{"formula": "free-standing (101) slab of tetragonal (P42/nmc) ZrO2 with 6 cation layers", "case": "indexed on a 3.6 × 3.6 × 5.2 Å cell, with 2 H2O taken up on each face, doped with 1 Ti for Zr per 45 Å² cell, dopants in the middle layers", "xc": "one-shot HSE06 on r2SCAN+rVV10 orbitals and geometries", "remark": "not checked against measurements", "dopant formation energy with rutile TiO2 as source and monoclinic ZrO2 as sink [eV per Ti]": 0.336}